First-principles data

When the reaction Co(Me-amd)* → Co* + Me-amd* on Al/Co-terminated CoAl(110) (Me-amd: N,N'-dimethylacetamidinate) is calculated with optB88-vdW//rev-vdW-DF2 (remark: the same calculation in rev-vdW-DF2 missed its lab check; the program warned about an electronic state), the forward activation barrier from the adsorbed reactant is 0.18 eV.
We ran rev-vdW-DF2 on CH2CO* → CH2C* + O* on Ru(10-11) (remark: this method missed its lab check) and found that its forward activation barrier from the adsorbed reactant is 0.81 eV and its apparent activation barrier, referenced to the gas-phase reactant is -1.77 eV.
When the reaction MoCp2* → Mo(cyclo[CCHCHCHCH])(Cp)* + H* on Mo/N-terminated β-Mo2N(001) is calculated with r2SCAN+rVV10//rev-vdW-DF2 (remark: the same calculation in rev-vdW-DF2 missed its lab check), the forward activation barrier from the adsorbed reactant is 0.19 eV.
We ran r2SCAN+rVV10//rev-vdW-DF2 on the reaction cyclo[CH2CH2CH2CH2CH]* → cyclo[CH2CH2CH2CHCH]* + H* on Co/Si-terminated CoSi(100) (remark: the same calculation in rev-vdW-DF2 missed its lab check; the slab's lower magnetic state isn't used) and found that its forward activation barrier from the adsorbed reactant is 0.59 eV.
We ran optB88-vdW//rev-vdW-DF2 on scission of surface-bound CHCHC into surface-bound CHC and CH on Rh(111) (remark: the same calculation in rev-vdW-DF2 missed its lab check) and found that its forward activation barrier from the adsorbed reactant is 1.17 eV.
We ran r2SCAN+rVV10//rev-vdW-DF2 on the HF(a) → F(a) + H(a) dissociation step on the Si-terminated Mo5Si3(110) facet (remark: the same calculation in rev-vdW-DF2 missed its lab check) and found that its forward activation barrier from the adsorbed reactant is 0.33 eV and its apparent activation barrier, referenced to the gas-phase reactant is 0.11 eV.
When the reaction OSiO* → SiO* + O* on Ir(111) is calculated with RPBE//rev-vdW-DF2, the forward activation barrier from the adsorbed reactant is 0.85 eV.
We ran optB88-vdW//rev-vdW-DF2 on HCOOH* → HCOO* + H* on Mo(321) (remark: the same calculation in rev-vdW-DF2 missed its lab check) and found that its forward activation barrier from the adsorbed reactant is 0.69 eV and its apparent activation barrier, referenced to the gas-phase reactant is -1.07 eV.
We ran rev-vdW-DF2 on the reaction Sc(acac)3* → Sc(acac)2* + acac* on Al/Sc-terminated Al3Sc(111) (acac: acetylacetonate) (remark: this method missed its lab check; DFT didn't follow the whole path) and found that its forward activation barrier from the adsorbed reactant is 0.54 eV and its apparent activation barrier, referenced to the gas-phase reactant is -2.37 eV.
We ran r2SCAN+rVV10//rev-vdW-DF2 on the dissociation of adsorbed SiBrCH3 into adsorbed CH3 and SiBr on the Si-terminated TaSi2(10-12) surface (remark: the same calculation in rev-vdW-DF2 missed its lab check; a lower path, on which other bonds change too, may exist) and found that its forward activation barrier from the adsorbed reactant is 1.37 eV.
We ran optB88-vdW//rev-vdW-DF2 on splitting of chemisorbed AlH(CH3)F into adsorbed AlH(CH3) and a fluorine adatom on Al-terminated Al3Ta(110) (remark: the same calculation in rev-vdW-DF2 missed its lab check; the top lies below the separated reactants or products) and found that its forward activation barrier from the adsorbed reactant is 0.60 eV and its apparent activation barrier, referenced to the gas-phase reactant is -1.40 eV.
We ran RPBE//rev-vdW-DF2 on the reaction Al(N(CH3)2)(dmap)* → Al(dmap)* + N(CH3)2* on Al-terminated θ-CuAl2(001) (dmap: 1-dimethylamino-2-propoxide) (remark: the saddle has no imaginary mode on a rigid slab) and found that its forward activation barrier from the adsorbed reactant is 0.51 eV.
We ran r2SCAN+rVV10//rev-vdW-DF2 on WOCl* → WCl* + O* on the Si-terminated tetragonal WSi2(112) surface (remark: the same calculation in rev-vdW-DF2 missed its lab check; a much lower path may exist) and found that its forward activation barrier from the adsorbed reactant is 1.45 eV.
We ran r2SCAN+rVV10//rev-vdW-DF2 on the reaction CH* → C* + H* on Si-terminated Mo3Si(110) (remark: the same calculation in rev-vdW-DF2 missed its lab check) and found that its forward activation barrier from the adsorbed reactant is 1.41 eV.
When the elementary step C2H6_ad → 2 CH3_ad on Al-terminated RuAl(100) is calculated with RPBE//rev-vdW-DF2, the forward activation barrier from the adsorbed reactant is 2.44 eV and the apparent activation barrier, referenced to the gas-phase reactant is 2.52 eV.
When the surface reaction H2O_ads → OH_ads + H_ads on RhAl(110), Al/Rh termination is calculated with RPBE//rev-vdW-DF2, the forward activation barrier from the adsorbed reactant is 0.62 eV and the apparent activation barrier, referenced to the gas-phase reactant is 0.45 eV.